Crystal & Space group & Case & Theory & Density of electronic states g(E) within roughly 0.4 eV on either side of the Fermi level [states/eV per atom] \\
\hline
W$_2$MoReSe$_8$ & P3m1 & under an applied pressure of 4 GPa & LDA & 0.248 \\